When C on Si's site next to Zr on Si's site in alpha-quartz SiO2 (space group P3221) (charge 0, C1 symmetry, local vibrational mode: the 3rd highest of 5, in a phonon gap) is calculated with r²SCAN (remark: the structure may be metastable in r2SCAN), the fractional contribution of the defect's carbon atom to the kinetic energy of the mode is 0.32, the squared amplitude of the normalised mass-weighted eigenvector on one O atom at a distance of 1.42 Å from the defect C is 0.13, the modal KE fraction (nearby O, higher value of 2) is 0.12, the fractional contribution of a nearby oxygen atom to the kinetic energy of the mode (lesser of 2 such contributions) is 0.10, the squared amplitude of the normalised mass-weighted eigenvector on one O atom at a distance of 1.39 Å from the defect C is 0.07 and the angle between the c axis and the displacement of the defect C atom is 73 deg.
When decomposition of adsorbed CHNH to adsorbed CH and adsorbed NH on Ni/Si-terminated NiSi(111) is calculated with r2SCAN+rVV10//rev-vdW-DF2 (remark: not checked against measurements), the reaction energy with each species adsorbed separately is -0.51 eV.